DFT results

[GGA-PBEsol] P diffusion along the coincidence interface of Ru(0001) with N-terminated TiN(111), matched at 16:13 surface cells, rotated by 13.9°, TiN strained by 0.3% and 0.3% (remark: the same calculation in r2SCAN missed its lab check; an idealized interface): ΔE_sub of P relative to the most stable P state there = 0.00 eV, energy of the P–vacancy complex on Ru sites above the most stable P configuration there = 1.11 eV, relative energy of the P interstitial or interstitialcy, referenced to the most stable P state there = 1.41 eV